Calculated properties

Compound & Symmetry & Method & Hole effective mass (harmonic mean over directions) [m₀] \\
\hline
BaSr$_{5}$S$_{2}$Se$_{4}$ & Cm & DFT (LDA) & 0.435 \\